DFT results

| compound | system | theory | remark | energy to desorb the etch product [eV] |
|---|---|---|---|---|
| α-AlF₃(011̄2) at its fivefold-coordinated site | reaction Al(CH3)3* → Al vacancy + Al(CH3)3(g) at a top Al atom (originally bonded to 5 F), 1.92 nm² supercell | HSE06-D3(BJ)//r²SCAN+rVV10 | not checked against measurements; a state may be metastable; includes a rearrangement of the surface | 2.23 |
| bare MgO(100) | reaction MgCl2(CO)* + 2 H* (on O) → Mg vacancy holding 2 H + MgCl2(CO)(g) at a top Mg atom (originally bonded to 5 O), 1.41 nm² cell | ωB97M-V//r²SCAN+rVV10 | not checked against measurements; a state may be metastable | 2.76 |
| GaF₃ (amorphous) | reaction GaCl* + 2 F* → Ga vacancy + GaF2Cl(g) at a top Ga atom (originally bonded to 5 F), 1.39 nm² supercell | HSE06-D3(BJ)//r²SCAN+rVV10 | not checked against measurements; one site of one small amorphous model | 2.76 |
| CuCl₂(001) | reaction Cu(py)* + 2 Cl* → Cu vacancy + CuCl2(py)(g) (py = pyridine) at a top Cu atom (originally bonded to 4 Cl), 1.67 nm² supercell | rev-vdW-DF2//r²SCAN+rVV10 | not checked against measurements; a lower magnetic state may exist; a state may be metastable; its electronic state is in doubt | 1.91 |
| (0001) surface of fluorinated α-Al₂O₃, 15.3 F atoms/nm² | reaction AlH2* + F* → Al vacancy + AlH2F(g) at a top Al atom (originally bonded to 3 O and 3 F), 1.37 nm² supercell | ωB97M-V//r²SCAN+rVV10 | not checked against measurements | 3.70 |
| HfF4(100) | reaction Hf(CO)* + 4 F* → Hf vacancy + HfF4(CO)(g) at a top Hf atom (originally bonded to 6 F), 1.52 nm² cell | ωB97M-V//r²SCAN+rVV10 | not checked against measurements | 3.86 |
| (110) surface of molybdenum with one adatom | reaction Mo(HCOO)3* → Mo(HCOO)3(g) at the added Mo atom (originally bonded to 4 Mo), 1.75 nm² supercell | r²SCAN+rVV10 | not checked against measurements; a state may be metastable | 6.28 |
| CaF2(111) | reaction Ca(hfac)2* → Ca vacancy + Ca(hfac)2(g) at a top Ca atom (originally bonded to 7 F), 1.52 nm² cell | HSE06-D3(BJ)//r²SCAN+rVV10 | not checked against measurements | 4.66 |
| fluorinated (1̄11) surface of monoclinic HfO₂ with 18.3 F atoms per nm² | reaction Hf(TMEDA)* + 4 F* → Hf vacancy + HfF4(TMEDA)(g) (TMEDA = tetramethylethylenediamine) at a top Hf atom (originally bonded to already come out onto the surface, 6.3 Å from its site, and has 6 F), 1.31 nm² cell of a rebuilt version of the surface | HSE06-D3(BJ)//r²SCAN+rVV10 | not checked against measurements; the surface has many rebuilt forms, and lower ones may exist; the surface is metastable, as it has a lower form | 3.45 |
| bare β-Ga2O3(010) | reaction Ga(Me2amd)3* + 3 H* (on O) → Ga vacancy holding 3 H + Ga(Me2amd)3(g) (Me2amd = N,N'-dimethylacetamidinate) at a top Ga atom (originally bonded to 3 O), 1.37 nm² cell | ωB97M-V//r²SCAN+rVV10 | not checked against measurements; a state may be metastable; crowded by its periodic images; the surface is metastable, as it has a lower form | 5.25 |
| fluorinated In₂O₃(111) surface of the bixbyite phase at a F coverage of 3.4 nm⁻² | reaction In(acac)* + 2 F* → In vacancy + InF2(acac)(g) at a top In atom (originally bonded to 3 O and 3 F), 1.78 nm² supercell | HSE06-D3(BJ)//r²SCAN+rVV10 | not checked against measurements; a state may be metastable | 5.64 |
| β-phase ZrF₄(1̄11) | reaction ZrBr2* + 2 F* → Zr vacancy + ZrF2Br2(g) at a top Zr atom (originally bonded to 6 F), 1.80 nm² supercell | r²SCAN+rVV10 | not checked against measurements; a state may be metastable | 2.27 |
| unmodified (101̄0) surface of B4-type (wurtzite) ZnO | reaction ZnCl2(PEt3)2* + 2 H* (on O) → Zn vacancy holding 2 H + ZnCl2(PEt3)2(g) at a top Zn atom (originally bonded to 3 O), 1.34 nm² supercell | RPBE//r²SCAN+rVV10 | not checked against measurements | 0.50 |
| β-phase ZrF₄(100) | reaction Zr(acac)2* + 2 F* → Zr vacancy + ZrF2(acac)2(g) at a top Zr atom (originally bonded to 6 F), 1.54 nm² supercell | ωB97M-V//r²SCAN+rVV10 | not checked against measurements; crowded by its periodic images | 4.59 |
| amorphous AlOF | reaction Al(PMe3)2* + 3 F* → Al vacancy + AlF3(PMe3)2(g) at a top Al atom (originally bonded to 4 F and 2 O), in a rebuilt form of the surface, 1.39 nm² cell | HSE06-D3(BJ)//r²SCAN+rVV10 | not checked against measurements; a state may be metastable; one site of one small amorphous model | 3.89 |
| bare anatase TiO2(101) | reaction Ti(OCH3)4* + 4 H* (on O) → Ti vacancy holding 4 H + Ti(OCH3)4(g) at a top Ti atom (originally bonded to 5 O), 1.55 nm² cell | HSE06-D3(BJ)//r²SCAN+rVV10 | not checked against measurements; a state may be metastable | 2.77 |